First-principles data

ErRu₂Ge₂ [I4/mmm] by PBE => calculated density 9.62 g/cc, energy above the convex hull of competing phases -42 meV per atom, DOS at the Fermi level 0.54 per eV per atom
GaOsO₄ [P4̄2₁m] by r2SCAN => calculated density 8.60 g/cc, cohesive energy 5.22 eV per atom
ordered Ba₀.₂₅Ca₀.₇₅B₄O₇ [Pm] by r2SCAN => calculated density 3.66 g/cc, energy above the convex hull of competing phases 10 meV per atom, cohesive energy 6.69 eV per atom
NiCoO₂ [P4/mmm] by r2SCAN+U => calculated density 6.60 g/cc, energy above the convex hull of competing phases 9 meV per atom
B2O3 [R-3c] by r2SCAN+rVV10 => calculated density 2.40 g/cc, cohesive energy 6.76 eV per atom [measured: B2O3 (amorphous): density 1812 kg/m³ (298 K); B2O3 (phase not stated): cohesive energy 3145.7 kJ/mol (298.15 K, enthalpy of atomisation at 298 K)]
GdYIr₃Ga [R3m] by PBE => calculated density 13.53 g/cc, energy above the convex hull of competing phases 14 meV per atom, cohesive energy 6.22 eV per atom, DOS at the Fermi level 0.55 per eV per atom
BaC2 [C2/c] by r2SCAN+rVV10 => calculated density 3.89 g/cc, cohesive energy 5.97 eV per atom [measured: BaC2 (tetragonal, I4/mmm): density 3.895 g/cm³ (X-ray)]
Ta₂CSe₂ [P3̄m1] by r2SCAN+rVV10 => calculated density 10.22 g/cc, energy above the convex hull of competing phases -68 meV per atom, cohesive energy 6.88 eV per atom, DOS at the Fermi level 0.16 per eV per atom
Pd₂Sn [P6̄2m] by PBE => calculated density 10.49 g/cc, energy above the convex hull of competing phases 3 meV per atom, cohesive energy 4.06 eV per atom, DOS at the Fermi level 0.26 per eV per atom [measured: Pd2Sn (paolovite, Pnma): density 11.08 g/cm³ (calculated from cell, X-ray)]
Mn₃Co₃B₂ [P2₁] by r2SCAN => calculated density 7.44 g/cc, cohesive energy 4.76 eV per atom, DOS at the Fermi level 0.50 per eV per atom
NiMn(HF₂)₂F₂ [P2₁/c] by r2SCAN+U => calculated density 3.32 g/cc, energy above the convex hull of competing phases 60 meV per atom
FeOsCl₈ [P2/c] by r2SCAN+U+rVV10 => calculated density 3.65 g/cc, energy above the convex hull of competing phases 47 meV per atom
MgVN₂ [R3̄m] by r2SCAN => calculated density 4.65 g/cc, energy above the convex hull of competing phases 34 meV per atom, cohesive energy 5.17 eV per atom, DOS at the Fermi level 0.18 per eV per atom
LiTlO [R3̄m] by r2SCAN+rVV10 => calculated density 8.27 g/cc, energy above the convex hull of competing phases 18 meV per atom, cohesive energy 3.60 eV per atom
Cs4RhO4 [I4/m] by r2SCAN => calculated density 5.22 g/cc, energy above the convex hull of competing phases 7 meV per atom, cohesive energy 3.44 eV per atom
SrCa2H4Te [P3m1] by r2SCAN => calculated density 3.19 g/cc, energy above the convex hull of competing phases 210 meV per atom, cohesive energy 3.00 eV per atom